Computed values

- WTiSiGe (Pmm2), neutral Ge-on-W antisite, 32-atom cell: r²SCAN average outward breathing displacement of the defect's nearest neighbours 0.028 Å, largest host-atom relaxation distance 0.158 Å
- hexagonal lanthanum oxide, neutral vacant La site, 30-atom cell: GGA-PBEsol average outward breathing displacement of the defect's nearest neighbours 0.329 Å, largest host-atom relaxation distance 0.908 Å